rev-vdW-DF2 run on one tin atom incorporated on the aluminum sublattice in the outermost plane of the aluminum-terminated (100) face of RuAl finished: height h of Sn above the top atoms of the bare surface = 0.68 Å, off-centre displacement of the tin atom = 0.68 Å, shortest Sn–Ru distance = 2.85 Å, shortest Sn–Al distance = 3.08 Å, Bader charge of the tin atom = 0.08 e, maximum displacement of the host atoms = 0.03 Å
HSE06-D3(BJ)//r2SCAN+rVV10 run on amorphous SiO2 surface with a coverage of 4.1 OH/nm², etch step (*O)2Si(OH)2 + HCOOH(g) → (*O)Si(OCHO)(OH)2 + *OH (HCOOH breaking the Si-O back bond; once the site has reacted with 1 H2O), reacting Si initially has O nearest neighbors at 1.61, 1.63, 1.63 and 1.63 Å and loses its bond to the one at 1.63 Å, 1.45 nm² cell (remark: not checked against measurements; one patch of a glass that a learned potential made; one site of one small amorphous model; the surface is metastable, as it has a lower form) finished: pre-reaction adsorption energy (negative = favorable) = -0.87 eV, ΔE (separated reactants → product) = 0.01 eV, reaction energy E_rxn of product formation at the best site located, referenced to infinitely separated reactants = -0.18 eV
r2SCAN + Landauer transport run on O guest atom in an interstitial hole of the asymmetric 22° (10 -9 -1 7)/(5 -11 6 7) grain boundary of A3 (hcp) Ru, 136 sites prescreened with a machine-learned potential, this one at rank 70 from the most stable, 0.84 solute atoms per square nanometre (remark: this method missed its lab check on pure metals' clean boundaries) finished: solute contribution to the specific grain boundary resistance = 0.066 fΩ m², resistance-area product = 0.729 fΩ m², average reflection probability R for electrons incident from the (10 -9 -1 7) grain = 53.1 %, average reflection probability R for electrons incident from the (5 -11 6 7) grain = 54.2 %, Landauer conductance per unit area = 0.7365 ×10¹⁵ S/m²
HSE06//r2SCAN+rVV10 run on amorphous HfO2 with 6.7 × 10¹⁴ OH cm⁻² originally, after conversion of 5.0 × 10¹⁴ cm⁻² of them to F, reaction OH(surface) + HF(g) → F(surface) + H2O(g), simulation cell with a 1.20 nm² cross-section parallel to the surface (remark: not checked against measurements; a rebuilt layer, which a real surface needn't reach; one patch of a glass that a learned potential made) finished: coverage-averaged reaction energy, 0 → this coverage = -0.49 eV, mean ΔE_rxn from 3.3 nm⁻² up to this coverage = -0.31 eV
DFT (r2SCAN) run on amorphous indium gallium zinc oxide with an atomic ratio of In:Ga:Zn = 2:1:3, In atom (with a share of the trapped electrons; neighbours O at 2.16, 2.23, 2.27, 2.31 and 2.44 Å; nearest metal Zn at 2.71 Å; 1.89 Å from the defect) at an O vacancy (charge 0; the missing O was bonded to 2 In and 1 Zn; nearest metals Zn at 1.7 Å, In at 1.9 Å, In at 2.1 Å, In at 3.3 Å and Zn at 3.5 Å) (remark: a learned potential made the glass; it may ionize in a larger cell) finished: Δns in the atomic sphere relative to the same atom without the defect = 0.10
DFT (r2SCAN) run on low-density a-InGaZnO4 (ρ = 4.75 g/cm³), Ga atom (neighbours O at 1.84, 1.87 and 1.92 Å; H at 1.60 Å; nearest metal Ga at 3.07 Å; 1.6 Å from the defect) at interstitial H (charge -1; as H on metal; nearest metals Ga at 1.6 Å, Zn at 2.1 Å, Ga at 3.2 Å, Zn at 3.4 Å and In at 3.7 Å) (remark: such values missed their lab check; a learned potential made the glass; usually not the lowest form at this charge) finished: NQCC C_Q for Ga-71 = 14.6 MHz, electric-field-gradient (EFG) asymmetry η = 0.77
DFT (r2SCAN) run on layered hexagonal GaN doped with 16.7 cat% B, held flat, epitaxially strained to the (0001) plane of the wurtzite phase at -2% biaxial strain, single Ga40B8N48 SQS (remark: not checked against measurements) finished: film energy relative to the wurtzite-type film = 425.2 meV per formula unit
PBE0-D3(BJ)//ωB97X-D3(BJ) run on gas-phase dissociative electron attachment e⁻ + Pt(MeCp) → Pt + MeCp⁻ (remark: not checked against measurements; a ground state's spin is unsure) finished: thermochemical reaction threshold ΔE(0 K) = 1.08 eV
r2SCAN + Boltzmann transport with a constant mean free path run on AsCd4Cu7 (Pnnm, #58), r2SCAN-relaxed structure, c < a < b (remark: this method missed its lab check; the bands' parts of the mean Hall coefficient nearly cancel, so unequal scattering could change even its sign) finished: Hall carrier concentration nH at 295 K (from the magnitude of the mean RH) = 11.4 ×10²² cm⁻³, Hall mobility at 295 K normalized to a 1 nm mean free path = 0.318 cm2/V·s
DFT (r2SCAN) run on amorphous In-Ga-O with In:Ga = 1:2, In atom (bonded to 5 O; to 6 O without the defect; 2.22 Å from the defect) at an O vacancy (charge 0; the missing O was bonded to 1 In and 2 Ga; nearest metals Ga at 1.6 Å, Ga at 1.7 Å, In at 2.2 Å, In at 3.3 Å and Ga at 3.5 Å) (remark: such values missed their lab check, which had only other elements; a learned potential made the glass) finished: QCC C_Q for In-115 = 297 MHz, electric-field-gradient (EFG) asymmetry η = 0.61
transition-state theory on r2SCAN+rVV10 run on a-Si3N4 with 4.3 NH2/nm² and 4.3 NH/nm², bis(ethylcyclopentadienyl)ruthenium adsorbed on a full inhibitor layer of benzotriazole (bound by benzotriazole + NH2* → C6H4N3* + NH3; 3.4 per nm²), less one molecule per cell,, lateral cell area 1.16 nm², under 10 Pa of gas (remark: not checked against measurements; one patch of a glass that a learned potential made; the slab has a lower form; with estimated vibrations) finished: log10 θ_mol,eq (fractional, non-reactive) at 250 °C = -4.6
ωB97M-V//PBE0-D3(BJ) run on gas-phase reaction [YF3]2 → 2 YF3 (remark: not checked against measurements) finished: dissociation enthalpy ΔH at 298 K = 252.9 kJ/mol, ΔGr at 298 K and 1 bar = 202 kJ/mol, ΔGr at 500 K and 1 bar = 166 kJ/mol, ΔGr at 700 K and 1 bar = 131 kJ/mol
ωB97X-D3(BJ) run on intermediate species in the vapor-phase ligand exchange of MoF5 with Al(CH3)3 producing Mo(CH3)F4 and Al(CH3)2F, doublet, with both the old and the new bonds, off the path finished: molybdenum–fluorine distance for the bond that the reaction cleaves = 2.20 Å, Mayer bond order of the reaction's scissile Mo–F bond = 0.28, aluminum–carbon distance for the bond that the reaction cleaves = 2.45 Å, Mayer bond order of the reaction's scissile Al–C bond = 0.20, molybdenum–carbon distance for the bond that the reaction forms = 2.15 Å, Mo–C Mayer BO (bond made in the reaction) = 1.05
ωB97M-V/SMD//B3LYP-D4 with no outer waters run on [GaF5]²⁻ dissolved in water, trigonal-bipyramidal geometry, singlet state finished: highest occupied molecular orbital (HOMO) energy = -11.356 eV, energy of the lowest unoccupied molecular orbital (which may be diffuse) = 0.808 eV, implicit solvation energy = -869.2 kJ/mol, dipole moment μ about the centre of mass = 0.04 D
BEEF-vdW on rescaled rev-vdW-DF2 geometries run on WSi2(112) (tetragonal, Si termination) with Ti on one top-plane Si site (remark: the same calculation in rev-vdW-DF2 missed its lab check on pure metals) finished: ΔE_sub (Ti from Ti(s), Si to Si(s)) = -0.13 eV, E_seg (vs. equivalent site 4.4 Å deep, negative when this site is preferred) = -0.76 eV
harmonic transition-state theory on r2SCAN+rVV10//rev-vdW-DF2 run on dissociation of SiCl3OC(CH3)(CHC(CH3)(O))* into acac* and SiCl3* on Ru/Si-terminated RuSi(110) (CsCl structure), acac: acetylacetonate (remark: the same calculation in rev-vdW-DF2 missed its lab check on barriers; DFT didn't follow the whole path) finished: log10(k_rev/s⁻¹) at 300 °C, per site at unit coverages = -0.6, log10 of the reaction probability per gas-surface collision at 300 °C = -2.6
RPBE//rev-vdW-DF2 run on the reaction CH3CH2CH2CH2* → CH3CH2CHCH2* + H* on Ir(111) finished: activation energy from the adsorbed reactant = 0.58 eV
PBE0-D3(BJ)//ωB97M-V run on gas-phase reaction AlH2(hfac) → Al(hfac) + H2, hfac: hexafluoroacetylacetonate (remark: the same calculation in ωB97M-V missed its lab check on main-group barriers) finished: enthalpy barrier at 298 K for one step = 304.6 kJ/mol
DFT (r2SCAN) run on B2Ir5Mg2Zn (P4/mbm, #127), r2SCAN-relaxed structure finished: resistivity–mean free path product for transport along a, constant-λ approximation = 20.0 ×10⁻¹⁶ Ω m², ρλ along the c axis at constant λ = 7.17 ×10⁻¹⁶ Ω m², resistivity scaling figure of merit ρλ (constant-λ approximation, from orientation-averaged σ) = 12.5 ×10⁻¹⁶ Ω m²
r2SCAN+rVV10 run on Pt-site Ni in free-standing 1T-PtS2 single layer (remark: such values missed their lab check) finished: (2-/-) CTL above the VBM = 2.80 eV, (2-/-) CTL below the CBM = -0.74 eV, (-1/-2) charge transition level relative to the vacuum level = -3.88 eV
transition-state theory on rev-vdW-DF2//r2SCAN+rVV10 run on W(110) (clean surface), Mo(CO)6 adsorbed on a full inhibitor layer of butanal (bound by butanal → C4H7O* + ½ H2; 4.0 per nm²), lateral cell area 1.48 nm², under 10 Pa of gas (remark: not checked against measurements; with estimated vibrations) finished: log10 θ_mol,eq (fractional, non-reactive) at 250 °C = -10.8
r2SCAN+rVV10 run on bilayer of GaSe-type In2SSe (Se-In-In-S from the bottom) on InSe with its upper layer shifted 1/6 of the cell's long diagonal from AbbA AbbA stacking, sites lettered from the bottom, anions in capitals, strained to a common lattice, AbbA BccB is at 1/3 (remark: not checked against measurements) finished: energy referenced to the AbbA BccB configuration = 52.08 meV per unit cell, interlayer separation measured between the facing planes of atoms = 3.558 Å, electrostatic potential offset between vacuum plateaus (top minus bottom) = -174.8 mV
DFT-PBEsol run on asymmetric 50.1° grain boundary (2 -3 0)/(-2 8 -7) (Σ39) in fluorite CoSi2 (remark: not checked against measurements; a lower structure may exist) finished: GBE = 1.28 J/m^2
r2SCAN+rVV10//rev-vdW-DF2 run on H loss from SiH3I* to give SiH2I* and H* on the Si-terminated (210) facet of TiSi (axis convention b < c < a) (remark: not checked against measurements) finished: reaction energy for separately adsorbed reactants and products = 0.08 eV